We ran r2SCAN on Al3Ga2YN6 (No. 156) and found that its electron effective mass is 0.29 m_e.
We ran LDA on NbTi2Zr2N5 (No. 12) (-3% (001) biaxial strain, out-of-plane dimension fixed) and found that its electronic density of states near the Fermi level (within about 0.2 eV) is 0.373 states/eV per atom.
When 9R-barium germanate (No. 166) is calculated with PBEsol, the enthalpy of formation is -2.3 eV atom⁻¹.
We ran PBEsol on Ta2Na2O3S3 (No. 146) and found that its computed E_g (direct) is 1.145 eV.
We ran PBE on CoPdPt2Si4 (No. 6) and found that its cell volume per atom is 14 Å³/atom.
We ran PBEsol on strontium zirconate (No. 127) and found that its computed band gap is 3.3 eV.
We ran MACE-MPA-0 (machine-learned potential) on InLaLi2 (No. 225) and found that its enthalpy of formation is -0.3 eV atom⁻¹.
When BiFeI (No. 31) (-2.25% strain along the [001] axis, no transverse cell relaxation) is calculated with PBEsol, the ⟨d_NN⟩ is 2.581 Å, the shortest Bi–neighbor distance in the first coordination shell is 2.587 Å and the distance from Bi to its farthest first-shell neighbor is 2.650 Å.